DFT results

compound & space group & case & theory & remark & result \\
\hline
(110) cubic TiVFeCo surface & F$\bar{4}$3m & thickness t = 6.1 Å & PBEsol & - & density of states within about 0.2 eV of the Fermi level 0.856 states/eV per atom; spin polarisation near the Fermi level 8.25 %; largest spin moment on one atom 0.553 μB \\
MoCS & Cmc21 & (010) surface, 20.2 Å film & r2SCAN-L & - & density of states within about 0.2 eV of the Fermi level 0.424 states/eV per atom \\
Sc2MoSi2 & P4/mbm & - & LDA & - & density of states within about 0.2 eV of the Fermi level 0.616 states/eV per atom \\
(010) monoclinic La$_{3}$Co$_{2}$Ni$_{4}$ surface & C2/m & thickness t = 4.0 Å & r²SCAN & - & density of states within about 0.2 eV of the Fermi level 0.678 states/eV per atom; spin polarisation near the Fermi level -14.12 %; largest spin moment on one atom 1.821 μB \\
Ca3La2 & R-3m & (11-20) surface, 5.6 Å film & HSE06 & - & density of states within about 0.2 eV of the Fermi level 1.092 states/eV per atom \\
(110) tetragonal Ir$_{4}$Ni$_{5}$ surface & I4/mmm & thickness t = 5.5 Å & HSE03 & - & density of states within about 0.2 eV of the Fermi level 1.248 states/eV per atom \\
(010) monoclinic Ba$_{6}$O$_{5}$F surface & C2/m & thickness t = 17.4 Å & PBEsol & - & density of states within about 0.2 eV of the Fermi level 0.271 states/eV per atom \\
(100) monoclinic PtPd$_{4}$Bi surface & C2/m & thickness t = 9.3 Å & PBEsol & - & density of states within about 0.2 eV of the Fermi level 0.746 states/eV per atom \\
RuCo2PtAl4 & - & (11-20) film, about 8 Å thick ({110} on the underlying cubic axes), with Ge for the outermost Al & GAM & - & density of states within about 0.2 eV of the Fermi level 0.560 states/eV per atom \\
Fe2Al & I4/mmm & (100) surface, 7.2 Å film & rMS-RPBEl & - & density of states within about 0.2 eV of the Fermi level 0.535 states/eV per atom; spin polarisation near the Fermi level -24.58 %; largest spin moment on one atom 2.835 μB \\
tetragonal Ti$_{8}$Nb & I4/mmm & - & HSE06 & - & density of states within about 0.2 eV of the Fermi level 1.049 states/eV per atom \\
tetragonal Ti$_{2}$SiAsTe$_{2}$ & P$\bar{4}$m2 & isolated sheet, 3L & HSE06+D3(BJ) & - & density of states within about 0.2 eV of the Fermi level 0.269 states/eV per atom \\
L12 CrPt3 & Pm-3m & (311) surface, 4.7 Å film & r²SCAN & - & density of states within about 0.2 eV of the Fermi level 0.994 states/eV per atom; spin polarisation near the Fermi level 47.41 %; largest spin moment on one atom 3.282 μB \\
Sc3RhCo2Ge3 & Amm2 & (010) surface, 5.5 Å film & r²SCAN & - & density of states within about 0.2 eV of the Fermi level 0.609 states/eV per atom; spin polarisation near the Fermi level -20.47 %; largest spin moment on one atom 1.728 μB \\
trigonal TaMoSi$_{2}$C$_{4}$ & P3m1 & - & r²SCAN & - & density of states within about 0.2 eV of the Fermi level 0.396 states/eV per atom \\
BaFeN3 & C2/m & (010) surface, 4.4 Å film & PBEsol & - & density of states within about 0.2 eV of the Fermi level 0.401 states/eV per atom; spin polarisation near the Fermi level -53.57 %; largest spin moment on one atom 0.205 μB \\
Hf2TaGe6 & C222 & (001) surface, 13.8 Å film & r²SCAN & - & density of states within about 0.2 eV of the Fermi level 0.453 states/eV per atom \\
(100) tetragonal Ni$_{4}$Zn$_{3}$Ge surface & I4/mmm & thickness t = 9.6 Å & HSE06 & - & density of states within about 0.2 eV of the Fermi level 0.389 states/eV per atom \\
PtAl4Ge & - & (101) film, about 14 Å thick (on the ordered crystal's own axes), with In for the outermost Al & r²SCAN & - & density of states within about 0.2 eV of the Fermi level 0.316 states/eV per atom \\
rhombohedral LaScP$_{2}$ & R$\bar{3}$m & - & WC & - & density of states within about 0.2 eV of the Fermi level 0.146 states/eV per atom \\
(110) tetragonal Ti$_{5}$WCo$_{4}$ surface & P4/mmm & thickness t = 4.3 Å & HISS & doubtful & density of states within about 0.2 eV of the Fermi level 0.580 states/eV per atom \\
(100) tetragonal ordered In$_{0.6}$Ga$_{0.4}$Te$_{0.6}$Se$_{0.4}$ surface & I4/mmm & thickness t = 8.3 Å & optPBE-vdW & - & density of states within about 0.2 eV of the Fermi level 0.143 states/eV per atom \\
(110) cubic LaYAgZn surface & F$\bar{4}$3m & thickness t = 15.5 Å & PBEsol & - & density of states within about 0.2 eV of the Fermi level 1.062 states/eV per atom \\
(110) cubic ScRu$_{2}$Bi surface & Fm$\bar{3}$m & thickness t = 9.1 Å & LDA & doubtful & density of states within about 0.2 eV of the Fermi level 0.781 states/eV per atom \\
(10$\bar{1}$0) hexagonal MgYAu$_{2}$ surface & P6$_{3}$/mmc & thickness t = 8.0 Å & HSE06 & doubtful & density of states within about 0.2 eV of the Fermi level 0.573 states/eV per atom \\
tetragonal Nd$_{2}$Fe$_{2}$O$_{3}$Se$_{2}$ & I4/mmm & - & r²SCAN & doubtful: the cell isn't fully relaxed & density of states within about 0.2 eV of the Fermi level 0.235 states/eV per atom; spin polarisation near the Fermi level -99.37 %; largest spin moment on one atom 3.279 μB \\
Ti4SiBi2 & - & (101) film, about 9 Å thick (on the ordered crystal's own axes), with Zr for the outermost Ti & HSEsol & - & density of states within about 0.2 eV of the Fermi level 0.650 states/eV per atom \\
(100) monoclinic Ru$_{2}$Rh$_{3}$Pt$_{4}$ surface & C2/m & thickness t = 16.4 Å & HSE06 & - & density of states within about 0.2 eV of the Fermi level 0.911 states/eV per atom \\
Sr2IrO3 & Immm & (100) surface, 7.3 Å film & r²SCAN & - & density of states within about 0.2 eV of the Fermi level 0.398 states/eV per atom \\
tetragonal V$_{4}$Pt$_{5}$Au & P4/mmm & - & PBEsol & - & density of states within about 0.2 eV of the Fermi level 0.685 states/eV per atom \\
Mg2Ru2P & P4/mbm & (100) surface, 6.0 Å film & HSE06 & doubtful & density of states within about 0.2 eV of the Fermi level 0.237 states/eV per atom \\
TiSe2 & R-3m & - & LDA (VWN) & - & density of states within about 0.2 eV of the Fermi level 0.316 states/eV per atom; mean Fermi velocity 3.689 10⁵ m/s \\